Crystal	Space group	Case	Theory	Remark	Electron-phonon resistivity at 300 K [μΩ·cm]
Y3Sb2S	P-3m1	-	DFT-r2SCAN	-	39.9
tetragonal La1 Mg6 Zr1	P4/mmm, No. 123	-	DFT-r2SCAN	-	35.9
monoclinic C1 N3 Ta3 Ti1	Pm, No. 6	-	DFT-r2SCAN	-	48.1
tetragonal Pt2 Sr1 Ti2	I4/mmm, No. 139	-	DFT-PBEsol	-	20.8
hexagonal C2 N2 Nb1 Zr3	P-6m2, No. 187	-	DFT-r2SCAN	-	55.4
orthorhombic Mo6 Nb1 W1	Amm2, No. 38	-	DFT-r2SCAN	-	5.0
HfSi	Cmcm	on the lattice of TiSi	DFT-PBEsol	-	7.0
orthorhombic C1 N3 Ta2 W2	Pmm2, No. 25	-	DFT-PBEsol	-	15.1
Sc2AsSe	P63/mmc	on the lattice of Sc2AsTe	DFT-r2SCAN	-	38.2
tetragonal C1 Hf3 N2 Nb1	I4mm, No. 107	-	DFT-PBEsol	-	32.8
cubic Al1 Nb6 Re1	Pm-3, No. 200	-	DFT-PBEsol	-	41.3
MgMoPt6	P4/mmm	-	DFT-PBEsol	-	26.4
monoclinic Ag1 Au4 In1	C2/m, No. 12	-	DFT-PBEsol	-	7.3
hexagonal As1 La2 Ni2 Si1	P-6m2, No. 187	-	DFT-r2SCAN	-	36.6
hexagonal Mo3 N5 Nb2	P-6m2, No. 187	-	DFT-r2SCAN	-	66.9
tetragonal IrB (iridium monoboride)	P4/nmm, No. 129	-	DFT-r2SCAN	-	15.3
monoclinic Ga1 Ir1 Mo4 Nb2	Pm, No. 6	-	DFT-PBEsol	doubtful	168.6
hexagonal In1 Mg1 N2 V4	P-6m2, No. 187	-	DFT-PBEsol	-	32.1
tetragonal Ir1 Sc2	I4/mmm, No. 139	-	DFT-PBEsol	-	36.4
LaZnGa	Imm2	-	DFT-r2SCAN	doubtful	91.0
W2MoC3	Cm	-	DFT-PBEsol	-	9.7
WMo2Al	Ama2	-	DFT-PBEsol	-	22.5
cubic Ga1 Li3	Fm-3m, No. 225	-	DFT-PBEsol	doubtful: two programs disagree under PBEsol	14.2
rhombohedral Ir1 Ni1 Sr1 Zn1	R3m, No. 160	-	DFT-r2SCAN	-	21.1